TASK gives an O vacancy near the interface of Al2O3 on As-terminated GaAs(001) (5.9 Å into the amorphous Al2O3 from interface 1, the upper As-terminated (001) face of GaAs against Al2O3, at a site bonded to 3 Al) (remark: one site in one model; shallow levels aren't counted) an equilibrium defect charge state across the full band gap of GaAs of 0.00 e. r²SCAN gives a V_O defect in the vicinity of the interface between HfO2 and the Ga-terminated (001) surface of GaAs (3.5 Å into the amorphous HfO2 from interface 2, the lower cation-terminated (001) face of GaAs against HfO2, at a site bonded to 2 Hf) (remark: one site in one model; shallow levels aren't counted; includes a wider rearrangement of the stack; the defect moves or rebonds away from this site; a lower structure may be missing) an equilibrium defect charge state across the full band gap of GaAs of 2 e.